Simulation summary

At the r2SCAN level, Cu2Al (I4/mmm) shows a field gradient Vzz (Cu) of -1.06 ×10²¹ V/m², a field gradient's asymmetry (Cu) of 0.00, a quadrupole coupling size (Cu) of 5.62 MHz, a highest NQR line (Cu) of 2.81 MHz, a field gradient Vzz (Al) of -0.56 ×10²¹ V/m² and a field gradient's asymmetry (Al) of 0.00.
At the r2SCAN level, Mo2Ni3Si (Amm2) shows a field gradient Vzz (Si) of 2.22 ×10²¹ V/m² and a field gradient's asymmetry (Si) of 0.14.
At the r2SCAN level, MgNiZn11 (C2/m) shows a field gradient Vzz (Mg) of -0.40 ×10²¹ V/m², a field gradient's asymmetry (Mg) of 0.63, a quadrupole coupling size (Mg) of 1.93 MHz, a highest NQR line (Mg) of 0.542 MHz, a field gradient Vzz (Ni) of 0.64 ×10²¹ V/m² and a field gradient's asymmetry (Ni) of 0.89.
According to r²SCAN+U+rVV10, TlMnScBr6 (P-31c) has a field gradient Vzz (Tl) of -2.98 ×10²¹ V/m², a field gradient's asymmetry (Tl) of 0.00, a field gradient Vzz (Mn) of -0.123 ×10²¹ V/m², a field gradient's asymmetry (Mn) of 0.00, a quadrupole coupling size (Mn) of 0.978 MHz and a highest NQR line (Mn) of 0.293 MHz.